DFT results

Within DFT (r2SCAN), a neutral Sb interstitial in In5GaP4Sb2 (space group Cm) (36-atom cell) is found to have a largest shift of a host atom of 1.494 Å.